Calculated properties

When RhBi2HoO6 (R3) is calculated with r2SCAN, the volume is 14.1 Å³/atom.
We ran vdW-DF-cx on Mg2SnCl6 (P-31m) and found that its formation energy is -1.71 eV/atom.